Calculated properties

Crystal, Symmetry, Method, Remark, Formation enthalpy [eV per atom]
GeHfN₂, "P6̄m2, no. 187", r2SCAN, -, -0.37
Ba2NCl, R-3m, r2SCAN, -, -1.61
Ag₂AuPd, "P6̄m2, no. 187", AM05, doubtful: it includes the strain energy of another functional's geometry, -0.04
C₃Ti₂Zr, "P3̄m1, no. 164", PBE, doubtful: it includes the strain energy of another functional's geometry, -0.85
NbVN2, P-6m2, optB86b-vdW, -, -1.28
MoNb₂Ru, "P4/mmm, no. 123", r2SCAN, -, -0.27
Ga₂Li₃, "R3̄m, no. 166", PW91, -, -0.34
Mo₂Ta, "P3̄m1, no. 164", LDA, -, -0.13